CaGeSi (11$\bar{2}$0) surface [R3m, #160], film thickness 11.8 Å; optB86b-vdW; work function φ 3.28 eV
WC-type VN (11$\bar{2}$0) surface, film thickness 8.1 Å; DFT (PBE); work function φ 4.07 eV; vs lab value: VN (Fm-3m): work function = 3.56 eV
HfTaSe$_{2}$Te$_{2}$ [Pm, #6], sheet, layer count 1; rVV10 (remark: doubtful); work function φ 4.73 eV
TaSiC$_{2}$ (11$\bar{2}$0) surface [R3m, #160], film thickness 8.0 Å; r2SCAN meta-GGA; work function φ 4.15 eV